{"compound": "amorphous InZnO_x (In/Zn = 1/3)", "system": "Zn atom (with a share of the trapped electrons; neighbours O at 1.97, 2.09 and 2.12 Å; nearest metal In at 2.55 Å; 4.7 Å from the defect) at interstitial H (charge -1; as a hydroxyl; nearest metals In at 2.6 Å, Zn at 2.7 Å, In at 2.7 Å, Zn at 2.9 Å and Zn at 2.9 Å)", "method": "DFT-r2SCAN", "remark": "not checked against measurements; a learned potential made the glass; it may ionize in a larger cell; metals trap two of the electrons, and in HSE06 such forms are almost never as stable as charge +1; includes a lasting rearrangement of the glass; without the cell's charged background, about 0.2 eV higher per unit of positive charge; with the core hole its sign may differ", "initial-state ΔBE(Zn 1s) vs. the Zn mean in the defect-free film [eV]": 1.00, "initial-state Zn 1s core-level binding energy shift relative to the same atom in the defect-free structure [eV]": 0.65}
{"compound": "BN", "space_group": "F-43m", "system": "Mg–Mg defect pair (MgB–MgB), charge -1, spin 1/2, about C2v symmetry, nucleus: Mg with 4 N at 1.82 to 1.86 Å, part of the defect, 1.86 Å from the atom with the most spin, mean of 2 alike", "method": "DFT-HSE06", "remark": "the isotropic part lacks core polarization", "²⁵Mg Fermi contact term a_iso [MHz]": 5.89, "b(²⁵Mg) = (A∥ − a)/2 [MHz]": -2.10}
{"compound": "[Zr(C4H2O4)(OH)2(H2O)2]⁰(aq)", "system": "distorted octahedral, singlet, ligand bound by 2 carboxyl O; ligand, in any protonation state: maleate", "method": "ωB97M-V/SMD//B3LYP-D4 with no outer waters", "q_IAO(Zr) [e]": 1.74, "intrinsic atomic orbital charge on the maleate ligand [e]": -1.26, "IAO group charge averaged over the hydroxide ligands [e]": -0.41, "average IAO charge per water ligand [e]": 0.17, "most positive IAO partial charge among the hydrogen atoms [e]": 0.446}
{"compound": "cubic BAs", "system": "Cu on B's site, net spin 1 μB at charge -1 and 0 μB at charge -2", "method": "DFT-r2SCAN", "remark": "such values missed their lab check", "luminescence band width at 0 K for capture of an electron by the defect with charge -1 [eV]": 0.11, "full width at half maximum of the emission band at 0 K for hole capture at charge -2 [eV]": 0.08}
{"compound": "reaction 5 MoH2Cp2(g) + 3 SiH3CH3(g) → Mo5Si3(s) + 53/5 CpH(g) + 36/5 H2(g)", "method": "ωB97M(2) with measured sublimation enthalpies and rev-vdW-DF2's formation energy of the solid", "remark": "the same calculation in ωB97M-V missed its lab check", "ΔH_298K for the reaction [eV]": 0.50}
{"compound": "CH3CH2I* → C2H5* + I* on acac-precovered Mo(110) (2.3 acac/nm²)", "system": "1.75 nm² cell, acac: acetylacetonate", "method": "harmonic transition-state theory on RPBE//rev-vdW-DF2", "remark": "the layer rearranges into a higher form than its reference, and a lower one may exist; the layer has a lower arrangement that the search missed", "300 °C reverse rate constant per site at unit coverages, log10(k/s⁻¹)": -8.0}
{"compound": "N diffusion along the coincidence interface of Rh(111) with N-terminated wurtzite AlN(000-1)", "system": "matched at 4:3 surface cells, rotated by 30°, AlN strained by -0.1% and -0.1%", "method": "DFT-PBEsol", "remark": "the same calculation in r2SCAN missed its lab check; an idealized interface", "E_a along [-101], with any defect formation energy included [eV]": 1.15, "E_a along [1-21], with any defect formation energy included [eV]": 1.15, "activation energy in the easiest direction minus the bulk value [eV]": -0.24, "difference between grain-boundary and bulk activation energies plus segregation energy (lowest-barrier direction) [eV]": -0.54}
{"compound": "MgZnSe2", "space_group": "P-4m2", "system": "Na-on-Mg substitution (NaMg), an ordered alloy", "method": "DFT-HSE06", "nearest-neighbour distance d_NN of Na (neighbour: Se), charge +1 [angstrom]": 2.71, "off-centre displacement of the Na atom at charge +1 [angstrom]": 1.92}
{"compound": "AuAl2", "space_group": "Fm-3m", "system": "Pd diffusion via vacancies, on Al's site, paired with a vacancy of Al", "method": "DFT-r2SCAN", "remark": "this method missed its lab check", "E_a for diffusion at constant c_v [eV]": 0.71}
{"compound": "beta-Si3N4 (0001) (clean surface)", "system": "Si atom (in H2ISi; bonded to 2 H and I, and to N of the surface) of reacted SiH2I2 (split into H2ISi (on N and Si) and I (on Si)), coverage 0.67 per nm²", "method": "r²SCAN+rVV10", "remark": "the surface is metastable, as it has a lower form; other products may be lower", "shortest Si–H bond length [angstrom]": 1.46, "longest Si–H bond length [angstrom]": 1.47, "bond distance R(Si–I) [angstrom]": 2.52, "interatomic distance of the Si-N bond (adsorbate to substrate) [angstrom]": 1.72, "height h above the top non-H atom of the adsorbate-free slab [angstrom]": 1.2}
{"compound": "cubic Y2O3", "system": "Mn on Y's site, on the Y site with 6 O neighbours at a mean 2.28 Å, net spin 4 μB at charge +2 and 3 μB at charge +1", "method": "HISS", "remark": "the same atoms are lower as another defect", "configuration coordinate displacement ΔQ for the +2/+1 transition [amu^½ Å]": 2.85, "largest atomic displacement between the +2 and +1 charge states [angstrom]": 0.16}
{"compound": "a shorted capacitor of tetragonal (P4mm) BaTiO3 (001) between Pt(001) electrodes", "system": "17 cation planes thick, ending in BaO, fcc Pt strained to fit the film, abrupt single-domain model, with Ca in place of all the outermost cations at its top interface, polarized away from the top interface, planes counted from the interface that the polarization points away from", "method": "r²SCAN+rVV10", "remark": "not checked against measurements", "out-of-plane component of the cation–anion relative polar displacement for cation layer 1 [angstrom]": 0.47, "out-of-plane component of the cation–anion relative polar displacement for cation layer 2 [angstrom]": 0.11, "out-of-plane component of the cation–anion relative polar displacement for cation layer 3 [angstrom]": 0.19, "out-of-plane component of the cation–anion relative polar displacement for cation layer 4 [angstrom]": 0.14, "out-of-plane component of the cation–anion relative polar displacement for cation layer 5 [angstrom]": 0.15, "out-of-plane component of the cation–anion relative polar displacement for cation layer 6 [angstrom]": 0.15}
{"compound": "the gas-phase dissociative ionization e⁻ + HfCl(NMe2)3 → HfCl(NMe2)2 + NMe2⁺ (rearranged) + 2 e⁻", "method": "r²SCAN-D4//ωB97X-D3(BJ)", "remark": "not checked against measurements", "thermochemical threshold at 0 K [eV]": 9.95}
{"compound": "the reaction Ir(acac)(CO)2* → Ir(CO)2* + acac* on Ir(111) precovered with 5.6 CO per nm²", "system": "1.61 nm² cell, acac: acetylacetonate", "method": "rev-vdW-DF2", "remark": "DFT didn't follow the whole path", "length of the breaking Ir-O bond in the transition state [angstrom]": 2.12, "imaginary frequency of the transition state (magnitude, rigid slab) [cm⁻¹]": 97, "net Bader charge of the adsorbate at the transition state [e]": -0.25, "ZPE correction to E_a,fwd [eV]": -0.07}
{"compound": "supported Zn_2 cluster on a single layer of WS2", "system": "lowest form found, unreacted with the surface", "method": "r²SCAN+rVV10", "remark": "this method missed its lab check", "energy gain per atom on clustering of isolated adatoms (positive if clustering is favorable) [eV]": 0.10, "adatom detachment energy (one atom, final state an isolated adatom) [eV]": 0.20, "formation energy per atom relative to the bulk metal [eV]": 1.42, "E_bind per atom, free-atom reference (positive = stable) [eV]": 0.27}
{"compound": "Ni at the coincidence boundary between Rh (111) and Ti (0001)", "system": "one solute atom per 1.00 nm², matched at 16:13 surface cells, rotated by 13.9°, Ti strained by 1.6% and 1.6%", "method": "RPBE", "remark": "the same calculation in r2SCAN missed its lab check; an idealized interface, with no sites tried inside the Ti; a lower structure may exist; the conductor would break within itself first", "Rice-Wang change in cleavage work per impurity atom (negative when embrittling), impurity left on the Rh side of the cleaved interface [eV]": 0.06}